| compound | symmetry | theory | remark | ΔH_mix from the Im-3m end members Fe and Ni [meV atom⁻¹] |
|---|---|---|---|---|
| FeNi | Pm-3m, no. 221 | EAM (force field) | doubtful: the cell and its end members may not have kept one structure | -52.87 |